Calculated properties

formula, system, method, E_vac − E_F [eV]
Au₂Sr₃Ge₂, "(001) thin film, about 14 Å thick, orientation given in the ordered crystal's axes, with calcium in place of the outermost strontium", OFR2, 3.36